Computed values

At the PBEsol level, rhombohedral titanium niobium tantalum nitride (Ti2NbTa3N6) in R3 (lattice fixed to that of Ti2NbMo3N6) shows a resistivity from phonons at 300 K (in the basal plane) of 12.52 μΩ cm, a resistivity from phonons at 300 K (along c) of 27.30 μΩ cm, an electron-phonon coupling constant λ of 0.307 and an electrons' mean free path at 300 K of 8.270 nm.

At the r2SCAN level, tetragonal intermetallic RuCu2Al3 in P4/mmm shows a resistivity from phonons at 300 K (in the basal plane) of 6.118 μΩ cm, a resistivity from phonons at 300 K (along c) of 8.830 μΩ cm, an electron-phonon coupling constant λ of 0.181 and an electrons' mean free path at 300 K of 26.01 nm.

At the PBEsol level, tetragonal lanthanum carbide (LaC) in I4/mmm shows a resistivity from phonons at 300 K (in the basal plane) of 49.92 μΩ cm, a resistivity from phonons at 300 K (along c) of 6.358 μΩ cm, an electron-phonon coupling constant λ of 0.343 and an electrons' mean free path at 300 K of 8.269 nm.

According to r2SCAN, tetragonal intermetallic Zr2AgAl2 in P4/mbm has a resistivity from phonons at 300 K (in the basal plane) of 65.36 μΩ cm, a resistivity from phonons at 300 K (along c) of 31.82 μΩ cm, an electron-phonon coupling constant λ of 0.276 and an electrons' mean free path at 300 K of 7.027 nm.

At the PBEsol level, hexagonal tantalum zirconium vanadium nitride (Ta4ZrVN6) in P-6 (lattice fixed to that of Ta4NbVN6) shows a resistivity from phonons at 300 K (in the basal plane) of 20.28 μΩ cm, a resistivity from phonons at 300 K (along c) of 16.51 μΩ cm, an electron-phonon coupling constant λ of 0.224 and an electrons' mean free path at 300 K of 15.70 nm.

At the r2SCAN level, trigonal intermetallic Ti2AgAl3 in P3m1 shows a resistivity from phonons at 300 K (in the basal plane) of 42.28 μΩ cm, a resistivity from phonons at 300 K (along c) of 92.44 μΩ cm, an electron-phonon coupling constant λ of 0.706 and an electrons' mean free path at 300 K of 2.774 nm.

According to r2SCAN, TiCd2Sn in P4/mmm (on the lattice of TiAu2Sn) has a resistivity from phonons at 300 K (in the basal plane) of 8.291 μΩ cm, a resistivity from phonons at 300 K (along c) of 9.522 μΩ cm, an electron-phonon coupling constant λ of 0.129 and an electrons' mean free path at 300 K of 20.65 nm.

At the PBEsol level, CdZr2N in R-3m (on the lattice of MgZr2N) shows a resistivity from phonons at 300 K (in the basal plane) of 34.65 μΩ cm, a resistivity from phonons at 300 K (along c) of 47.57 μΩ cm, an electron-phonon coupling constant λ of 0.666 and an electrons' mean free path at 300 K of 4.020 nm.

According to r2SCAN, tetragonal Mg2Y2Au2AgZn in P-4m2 has a resistivity from phonons at 300 K (in the basal plane) of 28.40 μΩ cm, a resistivity from phonons at 300 K (along c) of 28.55 μΩ cm, an electron-phonon coupling constant λ of 0.648 and an electrons' mean free path at 300 K of 4.633 nm.

At the r2SCAN level, tetragonal intermetallic AgY4Ga3 in P4/mmm shows a resistivity from phonons at 300 K (in the basal plane) of 48.31 μΩ cm, a resistivity from phonons at 300 K (along c) of 38.48 μΩ cm, an electron-phonon coupling constant λ of 0.331 and an electrons' mean free path at 300 K of 6.372 nm.

At the r2SCAN level, hcp Pd shows a resistivity from phonons at 300 K (in the basal plane) of 15.57 μΩ cm, a resistivity from phonons at 300 K (along c) of 16.14 μΩ cm, an electron-phonon coupling constant λ of 0.692 and an electrons' mean free path at 300 K of 4.309 nm. As measured, Pd (fcc, Fm-3m) has a resistivity of 10.8 μΩ cm (273 K).

At the r2SCAN level, rhombohedral intermetallic YNi2Zn in R-3m shows a resistivity from phonons at 300 K (in the basal plane) of 11.33 μΩ cm, a resistivity from phonons at 300 K (along c) of 32.98 μΩ cm, an electron-phonon coupling constant λ of 0.291 and an electrons' mean free path at 300 K of 7.958 nm.